Computed values

PBEsol + Boltzmann transport with a constant mean free path predicts that cubic LaRhSi (space group P2₁3) (crystal structure from r2SCAN) (remark: not checked against measurements) has a relative resistivity change in a transverse magnetic field (orbital effect, averaged over three axes, B times mean free path of 100 T nm) of 0.85 %, a relative resistivity change in a transverse magnetic field (orbital effect, averaged over three axes, B times mean free path of 1000 T nm) of 44 %, a relative resistivity change from orbital motion in a longitudinal magnetic field, averaged over three axes at Bℓ = 100 T nm of 0.34 % and a relative resistivity change from orbital motion in a longitudinal magnetic field, averaged over three axes at Bℓ = 1000 T nm of 12 %. r2SCAN+rVV10 gives the reaction Si-N + NH3 → Si-NH2 + H-N of one molecule with one Si-N bond in glassy Si₃N₄ (initial state with the molecule next to one typical site: 1.74 Å bond, target Si with 4 N neighbors, leaving N with 3 Si neighbors, angles to the bond 109° and 130°) (remark: a learned potential made the glass; other bonds change too) a distance between the attacked Si and the leaving N of 1.75 Å, a Si–N_mol distance at the attacked Si of 2.99 Å, a separation between the incoming molecule's N and the transferred H of 1.02 Å and a N(leaving)–H(transferred) distance of 3.04 Å. r2SCAN+rVV10 predicts that SiH4 adsorbed on Ge(100)-(2×1), with one OH and one H on each dimer, and every OH on the same side of the row (coverage 0.78 per nm², intact) (remark: not checked against measurements) has an adsorption energy, defined as E(adsorbate/surface) − E(surface) − E(free adsorbate) of -0.31 eV. r²SCAN predicts that interstitial C next to interstitial C in diamond cubic Si (space group Fd-3m) (charge -1, C2h symmetry, local vibrational mode: the 2nd highest of 5, shared by the defect's C and C) has a harmonic vibrational frequency shift on substituting ¹³C for both ¹²C atoms of the defect of -34.6 cm-1 and a change in harmonic wavenumber when one silicon-28 atom 1.78 Å from the defect's carbon is replaced by silicon-30 of -2.7 cm-1. ωB97M(2)//PBE0-D3(BJ) gives the gas-phase reaction Zn(NEt2)2 + NH3 → Zn(NH2)(NEt2) + HNEt2 (remark: not checked against measurements; the barrier from the reactants' complex may be much higher) a single-step enthalpy of the transition state relative to separated reactants at 298 K of 10.2 kJ mol⁻¹. transition-state theory on rev-vdW-DF2//r2SCAN+rVV10 gives the reaction O-H* + Hf(OiPr)4 → O-Hf(OiPr)3* + iPrOH (first ligand exchange) on hydroxylated m-HfO₂(1̄11) (2.3 terminal OH nm⁻², 2.3 bridging OH nm⁻²) (A = 1.31 nm² per surface cell) (remark: r2SCAN+rVV10 missed its lab check on barriers; the products lie above the transition state) a log10 of the rate constant in s⁻¹ from the adsorbed state at 100 °C of 6.1, a log10 of the rate constant in s⁻¹ from the adsorbed state at 200 °C of 7.5, a log10 of the rate constant in s⁻¹ from the adsorbed state at 300 °C of 8.5 and a log10 of the rate constant in s⁻¹ from the adsorbed state at 400 °C of 9.1. rev-vdW-DF2 gives a 6-atom Al cluster on bare GaN(10-10) (unreacted with the surface) (remark: the same calculation in r2SCAN+rVV10 missed its lab check; a larger cell may hold a lower, longer shape; the flat form isn't level) an energy of the heaped or upright form less the flat-lying form of 0.94 eV. r2SCAN+rVV10 predicts that (cyclopentadienyl)tris(dimethylamido)hafnium adsorbed on a full inhibitor layer of trichloro(propyl)silane (bound by Si(nPr)Cl3 → SiC3H7Cl* + 2 Cl*; 1.3 per nm²), less one molecule per cell, on clean Ru(0001) (A = 1.57 nm² per cell) (remark: the inhibitors move aside, over an unknown barrier) has a d(N_ads–Ru_surf), shortest of 2.19 Å, a d(Hf_ads–Ru_surf), shortest of 3.00 Å, a precursor Hf height relative to the top of the undisturbed layer (highest heavy atom) of -0.8 Å and a sum of the Bader net atomic charges over the adsorbed molecule of 0.14 e. HISS predicts that V_O + F near the interface of a-Al₂O₃ on a-InGaZn₄O₇ (in the amorphous Al₂O₃, 0.4 Å away from interface 2) (remark: one site in one model; shallow levels aren't counted) has a stable charge state across the a-InGaZn₄O₇ band gap of 1 e. rev-vdW-DF2//r2SCAN+rVV10 gives tetrakis(tert-butoxo)hafnium adsorbed on a full inhibitor layer of bis(dimethylamino)dimethylsilane (bound by SiMe2(NMe2)2 → SiC4H12N* + C2H6N*; 1.3 per nm²) on bare W(110) (1.48 nm² cell) (remark: not checked against measurements) an adsorption energy of the intact molecule, negative when bound of -0.76 eV. r2SCAN+rVV10 predicts that the HCOOH adsorption complex on an amorphous SiO₂ surface carrying Si-CH₃ groups (4.1 groups/nm²) (associative (non-dissociative) adsorption at 0.69 nm⁻²) (remark: one small patch, and a learned potential made the glass; at best metastable, as a reacted form is lower in r2SCAN+rVV10) has a shortest H···O hydrogen-bond distance in O-H···O, adsorbate as donor of 2.01 Å, a largest change in C-O bond length on adsorption of -0.011 Å, a largest change in O-H bond length on adsorption of 0.008 Å and a largest change in C-H bond length on adsorption of 0.002 Å. r²SCAN gives a Zn atom (bonded to 4 O; 3.78 Å from the defect) at an O vacancy holding one H (charge -1; as H on metal; the missing O was bonded to 1 Ga and 2 Zn; nearest metals Zn at 1.6 Å, Zn at 1.7 Å, Zn at 2.1 Å, Zn at 2.2 Å and Zn at 3.3 Å) in amorphous In-Ga-Zn oxide (In:Ga:Zn = 1:1:4) (remark: such values missed their lab check; a learned potential made the glass; it may ionize in a larger cell; metals trap two of the electrons, and in HSE06 such forms are almost never as stable as charge +1; includes a lasting rearrangement of the glass) a C_Q(⁶⁷Zn) of -21.7 MHz and a quadrupole asymmetry parameter η of 0.58. r2SCAN ΔSCF gives an O atom (of a hydroxyl; neighbours Ga at 2.01 Å (which has 5 O), Ga at 2.10 Å (5 O), Ga at 2.17 Å (5 O); H at 0.969 Å; 0.97 Å from the defect) at an O vacancy holding two H (charge +2; as one H on metal and a hydroxyl; the missing O was bonded to 1 In and 2 Ga; nearest metals Ga at 2.0 Å, In at 2.0 Å, Ga at 2.5 Å, Zn at 3.5 Å and Ga at 3.5 Å) in non-crystalline In–Ga–Zn oxide with [In]:[Ga]:[Zn] = 2:3:1 (remark: a learned potential made the glass; without the cell's charged background, about 0.2 eV higher per unit of positive charge) a XPS chemical shift ΔEb of the O 1s level relative to its mean in the defect-free film of 1.34 eV. rev-vdW-DF2 gives the reaction of adsorbed TaH₂ with adsorbed H to form adsorbed TaH and adsorbed H₂ on the Si-terminated (101̄2) facet of TaSi₂ a length of the breaking Ta-H bond in the transition state of 2.34 Å, a H–H distance of the newly forming bond in the transition structure of 1.08 Å, an imaginary frequency of the transition state (magnitude, rigid slab) of 779 cm-1, a net Bader charge of the adsorbate at the transition state of 0.19 e and a ΔZPE‡ (forward) of -0.11 eV. HSE06 gives the (Fᵢ–Al_{Ga}) defect complex in monoclinic InGaZnO₄ (space group P2/m) (Ga and Zn ordered in rows, charge 0, spin 1/2, about C1 symmetry, nucleus: Ga with 4 O at 1.83 to 1.87 Å, 1.83 Å from the atom with the most spin) (remark: the isotropic part lacks core polarization) a smallest-magnitude principal value of the ⁶⁹Ga hyperfine tensor of -84.1 MHz, a ⁶⁹Ga principal hyperfine coupling constant (second largest in magnitude) of -86.4 MHz and a largest-magnitude principal value of the ⁶⁹Ga hyperfine tensor of -88.9 MHz. B2GP-PLYP-D3(BJ)//ωB97X-D3(BJ) predicts that the gas-phase ion-pair formation e⁻ + CoOI → CoI⁺ + O⁻ + e⁻ (remark: not checked against measurements) has a 0 K thermochemical limit for the reaction of 11.29 eV.